compound  symmetry  case  functional  remark  result
Ga3Al2AsSb4  Imm2  +0.75% strain applied along the [010] axis  PET-OMat-S (machine-learned potential)  -  energy relative to the unstrained cell 0.379 meV/atom; uniaxial stress, positive in tension 0.562 GPa
TiHf3  P4/mmm  -  vdW-DF3-opt1  -  theoretical band gap 0.0 eV
Cu3Au2Sn  C2/m  -1% biaxial strain in the (010) plane  PBEsol  without LO-TO splitting  top optical phonon 195 cm⁻¹
TiPtSi  F-43m  (110) in-plane biaxial strain of +1%  r2SCAN  -  theoretical smallest direct gap 1.937 eV